First-principles data

Crystal  Space group  Method  Result
Al4(P2S6)3  C2  the study of doping limits (r²SCAN+rVV10, against HSE06's band edges)  CBM energy minus n-type Fermi-level pinning energy 1.092 eV; p-type doping limit above the VBM 0.48 eV
Rb2CdGeTe4  I-42m  the study of doping limits (r²SCAN, against HSE06's band edges)  CBM energy minus n-type Fermi-level pinning energy 0.06 eV
ordered Hg0.75Cd0.25Te  P-43m  the study of doping limits (r²SCAN+rVV10, against HSE06's band edges)  CBM energy minus n-type Fermi-level pinning energy -0.52 eV; p-type doping limit above the VBM -0.30 eV
Sc(SH)S  Cmc2_1  the study of doping limits (r²SCAN+rVV10, against HSE06's band edges)  CBM energy minus n-type Fermi-level pinning energy 0.44 eV; p-type doping limit above the VBM 0.23 eV
MgHgSi2As4  I-4  the study of doping limits (r²SCAN, against HSE06's band edges)  CBM energy minus n-type Fermi-level pinning energy 0.10 eV; p-type doping limit above the VBM 0.06 eV; min(n-type doping limit below CBM, p-type doping limit above VBM) 0.06 eV
BiInO4  P2/c  the study of doping limits (r²SCAN, against HSE06's band edges)  CBM energy minus n-type Fermi-level pinning energy -1.63 eV; p-type doping limit above the VBM 1.71 eV
BeCdSn2P4  I-4  the study of doping limits (r²SCAN+rVV10, against HSE06's band edges)  CBM energy minus n-type Fermi-level pinning energy 0.21 eV; p-type doping limit above the VBM 0.22 eV; min(n-type doping limit below CBM, p-type doping limit above VBM) 0.21 eV
sphalerite ZnTe  -  the study of doping limits (r²SCAN, against HSE06's band edges)  CBM energy minus n-type Fermi-level pinning energy 0.37 eV; p-type doping limit above the VBM -0.56 eV; max(n-type doping limit below CBM, p-type doping limit above VBM) 0.37 eV
CsAlO2  Fd-3m  the study of doping limits (r²SCAN, against HSE06's band edges)  CBM energy minus n-type Fermi-level pinning energy 2.41 eV; p-type doping limit above the VBM -0.20 eV
Mg2CdZnSe4  I-42m  the study of doping limits (r²SCAN+rVV10, against HSE06's band edges)  CBM energy minus n-type Fermi-level pinning energy -0.26 eV; p-type doping limit above the VBM 0.11 eV
NaAlP2S6  Fdd2  the study of doping limits (r²SCAN, against HSE06's band edges)  CBM energy minus n-type Fermi-level pinning energy 1.28 eV; p-type doping limit above the VBM 0.79 eV; max(n-type doping limit below CBM, p-type doping limit above VBM) 1.28 eV
CdSiN2  Pna2_1  the study of doping limits (r²SCAN, against HSE06's band edges)  CBM energy minus n-type Fermi-level pinning energy -0.07 eV; p-type doping limit above the VBM 0.30 eV; min(n-type doping limit below CBM, p-type doping limit above VBM) -0.07 eV
Ag2In2TeSe3  C2  the study of doping limits (r²SCAN, against HSE06's band edges)  CBM energy minus n-type Fermi-level pinning energy -0.22 eV; p-type doping limit above the VBM 0.10 eV; max(n-type doping limit below CBM, p-type doping limit above VBM) 0.10 eV
LiScS2  R-3m  the study of doping limits (r²SCAN, against HSE06's band edges)  CBM energy minus n-type Fermi-level pinning energy -0.39 eV; p-type doping limit above the VBM 0.60 eV; min(n-type doping limit below CBM, p-type doping limit above VBM) -0.39 eV
marcasite-type RuTe2  -  the study of doping limits (r²SCAN, against HSE06's band edges)  CBM energy minus n-type Fermi-level pinning energy -0.35 eV; p-type doping limit above the VBM -0.93 eV; min(n-type doping limit below CBM, p-type doping limit above VBM) -0.93 eV
NaGe3P3  Pmc21  the study of doping limits (r²SCAN, against HSE06's band edges)  CBM energy minus n-type Fermi-level pinning energy 0.07 eV; p-type doping limit above the VBM 0.71 eV
LiNbO3-type MgTiO3  -  the study of doping limits (r²SCAN, against HSE06's band edges)  CBM energy minus n-type Fermi-level pinning energy 0.56 eV; p-type doping limit above the VBM 2.26 eV
chalcopyrite CuGaTe2  I-42d  the study of doping limits (r²SCAN, against HSE06's band edges)  CBM energy minus n-type Fermi-level pinning energy 0.611 eV; p-type doping limit above the VBM -0.38 eV
Ag2InGaSe4  I-4  the study of doping limits (r²SCAN, against HSE06's band edges)  CBM energy minus n-type Fermi-level pinning energy -0.029 eV; p-type doping limit above the VBM -0.03 eV
La2ZnO4  Pnma  the study of doping limits (r²SCAN, against HSE06's band edges)  CBM energy minus n-type Fermi-level pinning energy 0.919 eV; p-type doping limit above the VBM 1.10 eV
TmBiPo3  R3m  the study of doping limits (r²SCAN+rVV10, against HSE06's band edges)  CBM energy minus n-type Fermi-level pinning energy 0.02 eV; p-type doping limit above the VBM -0.30 eV
AgCd2AlSe4  I-42m  the study of doping limits (r²SCAN, against HSE06's band edges)  CBM energy minus n-type Fermi-level pinning energy 0.22 eV; p-type doping limit above the VBM 0.55 eV; min(n-type doping limit below CBM, p-type doping limit above VBM) 0.22 eV
AgInSeS  I212121  the study of doping limits (r²SCAN+rVV10, against HSE06's band edges)  CBM energy minus n-type Fermi-level pinning energy -0.11 eV; p-type doping limit above the VBM 0.12 eV
TbTeI  Pmmn  the study of doping limits (r²SCAN+rVV10, against HSE06's band edges)  CBM energy minus n-type Fermi-level pinning energy -0.51 eV; p-type doping limit above the VBM 0.39 eV